Computed values

When Pd2Co3Pt2Ni [I-4m2] is calculated with HSE12, the net moment is 1.2 μB per atom. We ran DFT-PBEsol on caesium hexafluoroiridate(IV) (Cs2IrF6) [Fm-3m] and found that its net moment is 0.1 μB per atom. We ran DFT-PBEsol on TbOF [P4/nmm] and found that its net moment is 2.0 μB per atom. We ran BLYP on γ-manganese monosulfide (at 0.5 GPa) (remark: not the ground state) and found that its net moment is 2.5 μB per atom. We ran AM05 on Ni7Cu2 [C2/m] (on the lattice of Pd7Cu2) and found that its net moment is 0.5 μB per atom. When CoAg3Al3 [R3m] is calculated with DFT-PBEsol, the net moment is 0.1 μB per atom. When Pd3CoPtNi5 [Pm] (on the lattice of Fe3CoPtNi5) is calculated with BEEF-vdW, the net moment is 0.6 μB per atom. When L12 Mn3Ge (+1.6% biaxial strain in the (111) plane, other dimensions held) is calculated with LAK, the net moment is 2.6 μB per atom. Measurements on unstrained Mn3Ge (D0_22, I4/mmm) find a saturation moment per atom of 0.23 μB (298 K, composition Mn3.4Ge). We ran DFT-r2SCAN on Ba3SrCo2O9 [P-3m1] (on the lattice of Ba3SrIr2O9) and found that its net moment is 0.3 μB per atom. We ran DFT-HSE06 on CoCr2TiSe6 [R3] (remark: doubtful: the run may have ended in a false, metastable or unconverged electronic or spin state) and found that its net moment is 0.5 μB per atom. We ran DFT-r2SCAN on TiNbO4 [I-4m2] and found that its net moment is 0.1 μB per atom. When TiMn2Fe5 [I4/mmm] (+3% biaxial strain in the (001) plane) is calculated with DFT-PBEsol (remark: doubtful: it relaxed to a cell whose proportions differ from the given one's by over 8%), the net moment is 0.6 μB per atom. When CsMnOsO6 [P-31m] is calculated with DFT-r2SCAN, the net moment is 0.2 μB per atom. We ran DFT-HSE06 on MnFePtPd [Imm2] (on the lattice of MnFePtNi) and found that its net moment is 0.0 μB per atom. When CrNi3 [Pmmm] (+1.5% biaxial strain in the (001) plane) is calculated with DFT (LDA), the net moment is 0.0 μB per atom. We ran B3PW91 on Mg2MnCl6 [C2/m] (spins alternating (001) planes) and found that its net moment is 0.0 μB per atom. We ran DFT-PBEsol on RuGaCl6 [R-3] (+3% biaxial strain in the (0001) plane) and found that its net moment is 0.1 μB per atom. We ran DFT-HSE06 on CeWO4 [C2/c] and found that its net moment is 0.3 μB per atom. We ran WC on Fe2Co [P-3m1] (+2.4% biaxial strain in the (0001) plane) and found that its net moment is 2.3 μB per atom. When Ag2CoAu9 [C2/m] is calculated with PBEsol+SOC, the net moment is 0.1 μB per atom. We ran DFT-PBEsol on MnGe2 [I4/mcm] and found that its net moment is 0.5 μB per atom. When Nb7Ni [Im-3m] (on the lattice of V7Ni) is calculated with DFT (LDA), the net moment is 0.0 μB per atom. We ran DFT-PBEsol on CePt2Zn3 [P6/mmm] (remark: doubtful) and found that its net moment is 0.1 μB per atom. We ran DFT-r2SCAN on Fe2Co9Pd [P3m1] and found that its net moment is 1.8 μB per atom.